When gaseous PCl2(OiPr)⁻ (doublet, anion of: dichloro(isopropoxy)phosphine) is calculated with ωB97X-D3(BJ), the Hirshfeld spin population on the isopropoxide ligand is 0.11.